DFT results

a free-standing (101) film of 8 cation layers cut from polar orthorhombic (Pca21) ZrO2, polar axis c, with 1 NH3 taken up on each face per 37 Å² cell; r²SCAN+rVV10 (remark: not checked against measurements; it may have no barrier to the lower form; only metastable); relaxation of the metal-layer spacing d_7,8 compared with the bulk crystal (first layer on the positive side of the polarization) -8.5 %
methylated amorphous SiO2 with 2.8 Si-CH3/nm² and 1.4 OH/nm² (model of SiOCH), RuO4 adsorbed on a full inhibitor layer of acetic acid (bound by AcOH + OH* → C2H3O2* + H2O; 0.7 per nm²), surface cell area 1.45 nm², p = 10 Pa; transition-state theory on rev-vdW-DF2//r²SCAN+rVV10 (remark: not checked against measurements; one patch of a glass that a learned potential made; the slab may have a lower form; with estimated vibrations); log10 of the equilibrium fractional coverage of the molecular (non-dissociated) precursor state at 250 °C, ignoring its reactions -7.8
MoOCl4* + SiI3* → MoOCl3* + SiClI3* on tetragonal MoSi2(112) (Si termination); harmonic transition-state theory on RPBE//rev-vdW-DF2 (remark: an adsorbate has partly split; the surface itself rearranges; a much lower path may exist); log10 of the site-normalized backward rate constant in s⁻¹ at unit coverages, 300 °C -8.0
dissociation of Ir(cyclo[C(CHCH3)CHCHCHCH])(COD)* into Ir(COD)* and cyclo[C(CHCH3)CHCHCHCH]* on the Ir(211) surface, cod: 1,5-cyclooctadiene; rev-vdW-DF2 (remark: the barrier may be far too high, as the path may not begin at the reactant's lowest pose); d(Ir–C) at the transition state for the bond being cleaved 2.55 Å; ν_imag of the transition state (magnitude, slab frozen) 104 cm⁻¹; net atomic Bader charges summed over the adsorbate in the transition state -0.17 e; zero-point energy correction to the forward activation energy -0.04 eV
bare W(110), Si2Cl6 adsorbed, 1.13 nm² cell; rev-vdW-DF2//r²SCAN+rVV10 (remark: this method missed its lab check on desorption; a lower, reacted state exists); E_ads of the molecule (negative = bound) -0.66 eV
asymmetric 26.5° grain boundary (7 -12 4)/(-13 -6 2) (Σ19) in L12 Al3Sc; DFT-r2SCAN (remark: not checked against measurements; a lower structure may exist; may depend on the cell's size); GBE 1.16 J m⁻²
a-InZnO (In:Zn = 1:3), Zn atom (bonded to 4 O at 1.98 to 2.05 Å), sample 2, generated by quenching, no defect introduced; HSE06 on r²SCAN geometries (remark: such values missed their lab check; a learned potential made the glass); ⁶⁷Zn NQCC (C_Q) -14.3 MHz
gaseous Ni(O2CH)2, name: bis(formato)nickel; r²SCAN-D4//ωB97X-D3(BJ) (remark: not checked against measurements); anion VDE 2.19 eV
near-interface V_O in a HfO2/SiO2/Si(001) heterostructure, interface no. 4, lower (001) face of Si/amorphous SiO2, 1.3 Å from the interface into the SiO2, site coordinated by 2 Si; DFT-HSE06 (remark: one site in one model; a metastable level; this method missed its lab check); thermodynamic charge-state transition energy (+2/+1) from the top of the silicon valence band 0.20 eV; separation of the Si conduction-band bottom from the +2/+1 charge-state transition level, E_CBM − ε 0.93 eV; thermodynamic transition level ε(+2/+1) relative to the valence band maximum of amorphous HfO2 3.41 eV; (+2/+1) charge transition level below the CBM of amorphous HfO2 2.14 eV; thermodynamic transition level ε(+2/+1) relative to the valence band maximum of amorphous SiO2 3.99 eV; (+2/+1) charge transition level below the CBM of amorphous SiO2 3.48 eV
a-InGaO (In:Ga = 1:1), O atom (neighbours Ga at 1.86 Å (which has 3 O), Ga at 1.94 Å (5 O), In at 2.07 Å (7 O); 3.32 Å from the defect) at an O vacancy (charge 0; the missing O was bonded to 1 In and 2 Ga; nearest metals Ga at 1.6 Å, In at 1.6 Å, Ga at 2.7 Å, Ga at 3.0 Å and In at 3.2 Å), 1 eV line broadening, absolute energy scale set by the measured peak of ZnO; r²SCAN with half a core hole (remark: not checked against measurements; a learned potential made the glass); O K-edge σ_abs at peak 1 of 3 0.78 Mb; absolute height of the 2nd of 3 peaks in the oxygen K-edge absorption spectrum 0.81 Mb; O K-edge absorption cross section at the 3rd of 3 peaks 1.18 Mb
splitting of chemisorbed SiFI3 into adsorbed SiFI2 and an iodine adatom on Si-terminated NiSi2(111); r²SCAN+rVV10//rev-vdW-DF2 (remark: the same calculation in rev-vdW-DF2 missed its lab check; the saddle is mainly another motion than the bond's breaking); Ea from the adsorbed reactant 0.31 eV; ETS − E(gas-phase reactant) -0.37 eV
monoclinic P21/c HfO2 co-doped with Y (3.12%) and Nb (3.12%) on the cation sublattice, relaxed lattice parameters and positions (zero stress), one Hf30YNbO64 SQS, no configurational averaging; HSE06 on r²SCAN+rVV10 geometries (remark: not checked against measurements); E_HOMO − E_HOMO(polar Pca2_1 phase), anion-aligned 0.03 eV; E_CBM − E_CBM(polar Pca21 phase), aligned at the anions -0.08 eV
Si-rich hydrogenated amorphous silicon nitride (a-SiN:H, 13 at.% H, Si52N56H16 supercell), reaction Si-Si + H2O → Si-OH + H-Si of one molecule with one Si-Si bond, for a typical Si–Si bond of 2.58 Å, with 3 N and 1 Si neighbors on the attacked atom and 3 N and 1 Si on the leaving atom, whose other bonds make angles of 100°, 117° and 123° with this bond; r²SCAN+rVV10 (remark: the glass is a bond-switching model; the highest of 2 saddles); calculated Γ-point band gap of the cell at the transition state 2.45 eV
gas-phase dissociative ionization e⁻ + SiF3(acac) → SiF3⁺ + acac + 2 e⁻, acac: acetylacetonato; B2GP-PLYP-D3(BJ)//ωB97X-D3(BJ) (remark: not checked against measurements); reaction threshold energy from thermochemistry at 0 K 13.90 eV
amorphous In-Ga-Zn oxide (In:Ga:Zn = 10:1:1), O atom (neighbours In at 2.06 Å (which has 5 O), In at 2.10 Å (6 O), In at 2.11 Å (5 O)), defect-free, quenched sample 1, 1 eV broadening, energy scale calibrated to ZnO's measured peak; r²SCAN with a full core hole (remark: not checked against measurements; a learned potential made the glass); O K-edge σ_abs at peak 1 of 3 1.02 Mb; absolute height of the 2nd of 3 peaks in the oxygen K-edge absorption spectrum 0.70 Mb; O K-edge absorption cross section at the 3rd of 3 peaks 0.80 Mb
amorphous multicomponent oxide with In, Ga and Zn cations in a mole ratio of 1:1:2, O atom (bonded to 2 In and 1 Zn; 3.58 Å from the defect) at an O vacancy holding one H (charge +1; as H on metal; the missing O was bonded to 1 Ga and 2 Zn; nearest metals Zn at 1.7 Å, Zn at 1.8 Å, Ga at 2.6 Å, Zn at 3.1 Å and Ga at 3.2 Å); DFT-r2SCAN (remark: not checked against measurements; a learned potential made the glass; without the cell's charged background, about 0.2 eV higher per unit of positive charge; with the core hole its sign may differ); initial-state O 1s core-level binding energy shift relative to the O average in the defect-free film -0.49 eV; O 1s BE shift (initial state only, same atom, defective minus pristine) -0.02 eV
amorphous phase of InGaZnO4 (270 K/ps quench), O atom (neighbours Ga at 1.84 Å (which has 4 O), Ga at 2.10 Å (4 O), In at 2.10 Å (5 O); 2.43 Å from the defect) at an O vacancy (charge +1; the missing O was bonded to 2 In and 1 Ga; nearest metals Ga at 2.0 Å, In at 2.3 Å, In at 2.6 Å, Zn at 2.8 Å and In at 3.1 Å); DFT-r2SCAN (remark: a learned potential made the glass; this form is never the stable one in HSE06); local s spin magnetization inside the PAW sphere 0.008 electrons; p component of the local spin magnetization in the PAW sphere 0.034 electrons
surface reaction cyclo[C(CHC)CHCHCHCH](a) → CHCHCHCHCCHC(a) on the Ni(111) facet; harmonic transition-state theory on r²SCAN+rVV10//rev-vdW-DF2 (remark: the same calculation in rev-vdW-DF2 missed its lab check on barriers); log10 k_fwd (s⁻¹) at 200 °C 3.5; log10 k_fwd (s⁻¹) at 300 °C 5.2; log10 k_fwd (s⁻¹) at 400 °C 6.4; log10 of the reverse rate constant in s⁻¹ at 300 °C 9.6
orthorhombic (oIII, Pca2_1) ZrO2 with 4.69% of its oxygen sites left vacant without charge compensation, zero stress, Zr32O61 supercell, single domain, axis 1 ∥ long axis, axis 3 ∥ P (fluorite reference); DFT-PBEsol (remark: not checked against measurements); C11 355 GPa; C22 347 GPa; C33 302 GPa; C23 112 GPa; C13 109 GPa; C12 148 GPa
zinc-blende Ge0.5Si0.5 (F-43m, No. 216), hydrogen in an interstitial position (H_i), optimal growth conditions for doping, H at -0.71 eV on a chemical-potential scale where the pure element is 0; r²SCAN with HSE06 band edges (remark: not checked against measurements); formation energy at the VBM for charge state +1 1.74 eV; formation energy at the VBM for charge state 0 2.54 eV; formation energy at the VBM for charge state -1 2.72 eV; defect formation enthalpy with the Fermi energy at midgap 2.18 eV
unsupported 5-cation-layer (111) slab cleaved from ferroelectric o-Hf0.5Zr0.5O2 (Pca21), polar direction c, Hf/Zr/Hf/Zr plane sequence, each surface loses 2 O and gains as many NH per 45 Å² cell; r²SCAN+rVV10 (remark: not checked against measurements; sensitive to the arrangement of H; the k-mesh can miss a band edge); ionization potential E_vac − E_VBM at the positively polarized surface 4.72 eV; E_vac − E_VBM at the negative polar surface 6.21 eV; P+ surface electron affinity 1.59 eV; EA (negative polar face) 3.07 eV; calculated E_gap (counting any surface states) 3.14 eV
the gas-phase reaction Si(CH3)3(OCH3) + B(OH)(OSiH3)2 → Si(CH3)3(OB(OSiH3)2) + CH3OH, second reactant: a molecular model of boron's hydroxyl; surface modeled: silica; ωB97X-D3(BJ); Δ‡S at 298 K and 1 bar (singlet PES, referenced to separated reactants) -199.8 J/(mol K); zero-point energy of the singlet transition state relative to the separated reactants 3.0 kJ mol⁻¹
gas-phase dissociation GeCl4(PMe3)⁺ (in loosely held pieces) → GeCl4 + PMe3⁺; ωB97M-V//ωB97X-D3(BJ) (remark: not checked against measurements); E_diss at 0 K 0.72 eV
amorphous Si3N4 with 4.3 NH2 and 4.3 NH per nm², reaction N-H* + MoO2Cl2 → N-MoO2Cl* + HCl at a full inhibitor layer of methanesulfonic acid (bound by MeSO3H + NH2* → CH3SO3* + NH3; 3.4 per nm²), 1.16 nm² cell, gas at 10 Pa; transition-state theory on optB88-vdW//r²SCAN+rVV10 (remark: not checked against measurements; its edge-sharing tetrahedra may be unusually reactive; one patch of a glass that a learned potential made; the slab has a lower form; with estimated vibrations); log10 of the net rate per site in s⁻¹ at 250 °C, ignoring competing reactions -9.8; log10 of the net rate per site in s⁻¹ at 400 °C, ignoring competing reactions -7.8; log10 of the net rate per site in s⁻¹ at 550 °C, ignoring competing reactions -6.4
ferroelectric LiTaO3 (R3c, No. 161), silicon in an interstitial position (Si_i); DD-RSH-CAM (remark: this charge state isn't settled); minimum Si–O interatomic distance in charge state +2 1.64 Å
amorphous HfO2 surface bearing 6.7 OH groups per nm², reaction C4H12NOSi* + H2 → C4H13NOSi + H* at a full inhibitor layer of bis(dimethylamino)dimethylsilane (bound by SiMe2(NMe2)2 + H* → SiC4H12N* + C2H7N; 1.7 per nm²), surface cell area 1.19 nm², p = 10 Pa; transition-state theory on ωB97M-V//r²SCAN+rVV10 (remark: r2SCAN+rVV10 missed its lab check on layers' densities and losses; one patch of a glass that a learned potential made); log10 of the net rate per site in s⁻¹ at 150 °C, ignoring competing reactions -20.3; log10 of the net rate per site in s⁻¹ at 250 °C, ignoring competing reactions -14.8; log10 of the net rate per site in s⁻¹ at 350 °C, ignoring competing reactions -11.2; log10 of the net rate per site in s⁻¹ at 450 °C, ignoring competing reactions -8.8
hexagonal GaN, hydrogen–hydrogen complex (H_i–H_i), global-minimum configuration found for each charge state; DFT-r2SCAN (remark: the pair may not be bound; not checked against measurements); minimum principal component of the elastic dipole tensor, charge state +2, Fermi level at the valence band maximum (positive for expansion) 12.7 eV; middle eigenvalue of the elastic dipole tensor, charge state +2, EF at the valence band maximum (positive for lattice expansion) 16.8 eV; largest principal value of the elastic dipole tensor in charge state +2 with the Fermi level at the VBM (positive for lattice expansion) 17.4 eV
reaction Cu(acac)2* → Cu(CH3C(O)CHC(CH2)O)(acac)* + H* on Al-terminated θ-CuAl2(001) precovered with 3.8 CH3 per nm², 1.83 nm² cell, acac: acetylacetonate; RPBE//rev-vdW-DF2 (remark: the surface itself rearranges; it may split as it lands; the search may have missed a lower arrangement of the layer); Ea from the adsorbed reactant 1.16 eV
bare, unpassivated (0001) surface of the α polymorph of Al2O3, O atom (bonded to Mo, and to Al of the surface) of intact adsorbed MoOCl4, 0.73 nm⁻² coverage; r²SCAN on r²SCAN+rVV10 geometries (remark: partly dissociated, with a bond stretched by over 18%; a bond of the surface opens); Bader effective charge of oxygen in the ground state -0.94 e
reaction MoH2(EtCp)2* + O* → MoH2(EtCp)* + cyclo[C(CH2CH3)(O)CHCHCHCH]* on Mo(110); RPBE//rev-vdW-DF2 (remark: the saddle is only one stage's, and another may be higher; the barrier may be too low, as DFT didn't follow the whole path; DFT didn't follow the whole path); barrier height from the separately adsorbed reactants 2.04 eV
Cl in place of one Ti atom 2.2 Å below the TiN(100) surface, off-site relaxation of Cl; BEEF-vdW on rescaled rev-vdW-DF2 geometries (remark: the same calculation in rev-vdW-DF2 missed its lab check on pure metals; metastable, as the impurity lies over 1 eV lower away from the site; reference state: run without spin, though it may be magnetic); E_segr from a like site at 4.2 Å depth to this site (negative if exothermic) 0.71 eV
amorphous In-Zn oxide (In:Zn = 5:1), O atom (neighbours In at 2.10 Å (which has 5 O), In at 2.13 Å (5 O), In at 2.14 Å (5 O), Zn at 2.41 Å (5 O); 2.88 Å from the defect) at an O vacancy holding one H (charge +1; as H on metal; the missing O was bonded to 4 In; nearest metals In at 2.0 Å, In at 2.2 Å, In at 2.8 Å, In at 3.0 Å and In at 3.6 Å); LAK ΔSCF on r²SCAN geometries (remark: not checked against measurements; a learned potential made the glass; without the cell's charged background, about 0.2 eV higher per unit of positive charge); O 1s core-level binding energy shift relative to the O average in the defect-free film 0.14 eV